First-principles data

Ta2Se (space group P4/nmm, no. 129) was studied in r2SCAN, from the optical spectrum, where its plasma frequency ω_p of the free electrons equals 2.81 eV.

Within r2SCAN+D4 with independent particles and HSE06's gap, at long wavelengths, SiAs2 (space group Pnma) is found to have a long-wavelength birefringence in the independent-particle approximation of 0.266 and a zero-frequency IPA refractive index n(0) of 3.17.

A (100) slab of SrDy2O4 (space group Fd-3m, no. 227) was studied in r2SCAN (remark: may be polar), where its surface energy equals 1.5 J m-2.

Within r2SCAN+rVV10, Sr4Ta2O9 (space group P-3c1, no. 165) is found to have an elastic shear modulus of 43 GPa and a Young's modulus of elasticity of 115 GPa.

A (21-1) slab of Y2ZrO5 (space group P21/c, no. 14) was studied in r2SCAN (remark: may be polar), where its surface energy equals 1.2 J m-2.

Within r2SCAN+U, delafossite CuFeO2 (space group R-3m) is found to have a phonon mean free path at 50% cumulative lattice thermal conductivity at 300 K (BTE, r2SCAN+U) of 81.8 nm and a four-phonon contribution to the total scattering rate of heat-carrying phonons at 300 K (BTE, r2SCAN+U) of 20.0 %.

Sm6Ge3Se14 (space group P3, no. 143) was studied in r2SCAN+rVV10 (remark: 4f levels left out), where its calculated E_gap equals 1.3 eV.

Within r2SCAN+rVV10, harmonic, La2PoI2 (space group P-3m1) is found to have a lowest cell-doubling phonon frequency (r2SCAN, negative if imaginary) of 12 1/cm, a max. phonon frequency at q = 0 (r2SCAN, without NAC) of 146 1/cm, a r2SCAN-calculated lowest optical vibrational frequency at Γ (minus sign for imaginary modes) of 52 1/cm, a phonon DOS centroid (r2SCAN) of 83 1/cm, a ZPVE (r²SCAN) of 15.5 meV/atom and an upper edge divided by lower edge of the lowest-frequency gap in the r2SCAN phonon spectrum (set to 1 without a gap) of 1.14.

TiVC2 (space group R-3m, no. 166) was studied in PBEsol, where its ρ(300 K) equals 22 μΩ-cm.

A (112) slab of In2GeTe4 (space group I-4, no. 82) was studied in r2SCAN+rVV10 (remark: may be polar), where its surface energy equals 0.3 J m-2.

In the lab, Co2MnSi (full-Heusler, Fm-3m) shows a band gap of 0 eV (metallic, no gap). Within r2SCAN+DMFT at 600 K with a fixed double counting, L21 Co2MnSi (double counting: fixed, bands: r2scan, kelvin: 600, wavelength: 5000) is found to have a PM-phase bandgap E_g in the DMFT calculation of optical spectra of 0.0 eV, a 5000 nm optical reflectivity within DMFT of 79 %, an α_DMFT(λ = 5000 nm) of 21.1 per μm, a ∫σ_DMFT(ω)dω/∫σ_band(ω)dω for ħω below 0.5 eV of 39 %, an α_sol (flat surface, DMFT) of 42.8 % and a DMFT-calculated visible light transmission (VLT) through a 10 nm metal layer of 18 %.

Within r2SCAN, Ti3Al2 (space group R-3m, no. 166) is found to have a bulk modulus B_0 of 116 GPa.

Within r2SCAN+rVV10, Cu2HgSiTeS3 (space group Cm) is found to have a calculated E_P at the smallest direct gap of 1.15 eV.

ZrSiPo (space group P4/nmm, no. 129) was studied in rev-vdW-DF2, where its net magnetization equals 0.0 μB per atom.

Pd5Au2 (space group C2/m) was studied in r2SCAN (remark: the magnetic order is undecided), where its net magnetization equals 0.2 μB per atom.

A (110) slab of TaSb3O7 (space group P-1, no. 2) was studied in r2SCAN+rVV10, where its surface energy equals 0.5 J m-2.

Within r2SCAN, Reuss's bound at 300 K, NaSrCu (space group Cmcm) is found to have a r2SCAN-calculated K_Reuss at 300 K of 11.1 GPa.

Na4UO5 (space group I4/m, no. 87) was studied in r2SCAN+rVV10, where its elastic shear modulus equals 44 GPa and its Young's modulus of elasticity equals 107 GPa.

AgGaTeS (space group Cc, no. 9) was studied in HSE06, where its volume per atom equals 26 Å³/atom.

Cu2ZnSiTe4 (space group I-4, no. 82) was studied in r2SCAN, of the electrons alone, at long wavelengths, where its n_max − n_min equals 0.007 and its refraction index equals 3.313.

Within r2SCAN, BaHg2Bi (space group Fm-3m) is found to have a formation energy of -0.6 eV/atom.

Within r2SCAN+rVV10, Ga3Se4 (space group P-43m, no. 215) is found to have a minimum plasma frequency over polarization directions of 3.58 eV, a ratio of the second-largest to the largest principal plasma energy of 1, a solar absorptance of a flat surface of 66 %, a visible light transmittance of a film 10 nm thick of 93 %, a plasmonic figure of merit −ε′/ε″ at 633 nm of 0.00 and a reflectance at 633 nm of 8 %.

CdAlBiTe (space group R3m, no. 160) was studied in Boltzmann equation in the hybrid HSE06, where its off-diagonal share of the lattice thermal conductivity at 300 K in an HSE06 BTE calculation equals 0.47 %, its maximum-to-minimum directional phonon thermal conductivity ratio at 300 K from HSE06 equals 1.15, its κ_L along the lowest-κ_L direction (HSE06, 300 K) equals 6.63 W/mK, its average frequency-normalised phonon broadening at 300 K at the HSE06 level equals 1.0 % and its direction-averaged lattice thermal conductivity κ_lat at 300 K from the HSE06 phonon BTE equals 7.28 W/mK.

Within r2SCAN, CeSiBO5 (space group P31, no. 144) is found to have a r2SCAN BTE mean free path Λ_50 at 50% thermal conductivity accumulation at 300 K of 50.5 nm and a Γ_4ph/Γ_total of heat-carrying phonons at 300 K (r2SCAN, BTE) of 4.7 %.

K2AgVSe4 (space group Fddd, no. 70) was studied in HSE06, where its calculated minimum direct energy gap equals 2.02 eV.

Within HSE06, Ca4Bi2O (space group I4/mmm, no. 139) is found to have a net magnetization of 0.0 μB per atom.

Sc4Ir2In5 (space group P2/m, no. 10) was studied in r2SCAN, where its net magnetization equals 0.0 μB per atom.

Within r2SCAN, BaSr2Zn4 (space group Immm) is found to have a ρ of 4.52 g/cm3, a decomposition energy (negative if stable) of 24 meV/atom, a cohesive energy (E_coh) of 1.84 eV/atom and a DOS at the Fermi level of 0.83 per eV per atom.

In2ZrSe3 (space group P21/m, no. 11) was studied in r2SCAN, where its calculated E_P at the smallest direct gap equals 0.18 eV and its calculated energy of the absorption threshold above the fundamental gap equals 0.67 eV.

Within HSE06, RbCuHfTe3 (space group P21/m, no. 11) is found to have a HSE06 lattice thermal conductivity in the a direction at 300 K from the phonon BTE of 0.43 W/mK, a lattice thermal conductivity κ_b at 300 K from HSE06 BTE calculations of 1.29 W/mK, a lattice thermal conductivity along the c axis at 300 K (BTE, HSE06) of 0.47 W/mK, a mean free path above which phonons carry half of the heat at 300 K (Boltzmann transport, HSE06) of 12.0 nm, a mean lattice contribution to the thermal conductivity at 300 K with all elements monoisotopic (Boltzmann equation, HSE06) of 0.78 W/mK and a relative weight of the four-phonon channel in the scattering of phonons that carry heat, from HSE06-based Boltzmann transport at 300 K of 18.3 %.

V6GaC4 (space group Cmcm, no. 63) was studied in r2SCAN, where its formation energy equals -0.6 eV/atom.

Within r2SCAN, from the optical spectrum, HfMoAl (space group Amm2, no. 38) is found to have a plasma frequency ω_p of the free electrons of 2.45 eV.